First-principles data

When rhombohedral MgNiO₃ in R-3, rhombohedral (gap: HSE06, wavelength: 589, thickness: 500) is calculated with an independent-particle absorption spectrum (r2SCAN, shifted to HSE06's gap) (remark: on HSE06's gap), the α at λ = 589 nm is 0.00 per μm, the photovoltaic efficiency limit for an absorber thickness of 500 nm is 2.8 % and the Abbe number (νd) is 7.5.
We ran an independent-particle absorption spectrum (r2SCAN, shifted to HSE06's gap) on rhombohedral Na₃TlF₆ in R3, rhombohedral (gap: HSE06, wavelength: 589, thickness: 500) (remark: on HSE06's gap) and found that its α at λ = 589 nm is 0.00 per μm, its photovoltaic efficiency limit for an absorber thickness of 500 nm is 0.0 %, its refractive index n (λ = 589 nm) is 1.46, its optical anisotropy Δn (589 nm) is 0.007 and its Abbe number (νd) is 48.1.
When orthorhombic GaTeCl in Pnnm, orthorhombic (gap: HSE06, wavelength: 589, thickness: 500) is calculated with an independent-particle absorption spectrum (r2SCAN+rVV10, shifted to HSE06's gap) (remark: on HSE06's gap), the α at λ = 589 nm is 0.00 per μm, the photovoltaic efficiency limit for an absorber thickness of 500 nm is 2.8 %, the refractive index n (λ = 589 nm) is 2.60, the optical anisotropy Δn (589 nm) is 0.381 and the Abbe number (νd) is 10.2.
We ran r2SCAN+rVV10 with independent particles and HSE06's gap on orthorhombic Rb₂Ge₂Se₅ in Cmcm, orthorhombic and found that its α at λ = 589 nm is 0.00 per μm.
When PaBO4 in I41/amd is calculated with an independent-particle absorption spectrum (r2SCAN, shifted to HSE06's gap), the α at λ = 589 nm is 0.00 per μm, the optical anisotropy Δn (589 nm) is 0.063 and the calculated blueshift of the optical absorption onset from the electronic band gap is 0.16 eV.
When yellow-phase CsSnI3 in Pnma is calculated with r2SCAN+rVV10 with independent particles and HSE06's gap, the α at λ = 589 nm is 0.00 per μm.
We ran an independent-particle absorption spectrum (r2SCAN, shifted to HSE06's gap) on ThHf3O8 in P-42m and found that its α at λ = 589 nm is 0.00 per μm, its optical anisotropy Δn (589 nm) is 0.053 and its calculated blueshift of the optical absorption onset from the electronic band gap is 0.67 eV.
We ran r2SCAN+rVV10 with independent particles and HSE06's gap on 36H-silicon carbide and found that its α at λ = 589 nm is 0.00 per μm.